At the DFT-r2SCAN level, Mg3ZnO4 [I4/mmm] shows a ΔEf of -2.62 eV atom⁻¹.
At the DFT-r2SCAN level, HfZr₂S [No. 187] shows a mean atomic volume of 20.9 Å³/atom.
According to DFT-r2SCAN, cubic Laves phase SrPd₂ [No. 227] has a solar absorption efficiency of a flat surface of 45 %, a localized surface plasmon resonance quality factor −ε1/ε2 at 633 nm of 0.04, a 633 nm reflectivity of 57 %, a visible light transmittance of a film 10 nm thick of 25 %, a polarization-dependent reflectance difference (633 nm) of 0 points and a second-largest principal plasma energy ħω_p as a fraction of the largest of 1.
At the r²SCAN+rVV10 level, CaCuI₃ [No. 12] shows a crystal density of 4.63 g/cm^3, a decomposition energy ΔEd (compound minus competing phases) of 61 meV/atom and a cohesive energy per atom of 3.27 eV atom⁻¹.
At the DFT-HSE06 level, KInCl3F [P-6c2] shows a calculated smallest valence-to-conduction band separation at the same k-point of 5.40 eV.
At the r²SCAN, from the optical spectrum level, Cs₂Mg₄In₂P₃ [No. 139] (wavelength: 633, thickness: 10) shows a Drude plasma frequency of 4.12 eV.
According to r²SCAN, from the optical spectrum, NaOs₂O₂Br₆ [No. 71] has a Drude plasma frequency of 2.85 eV.
According to DFT-r2SCAN, PaC [No. 225] has a magnetization M of 0.00 Bohr magnetons per atom.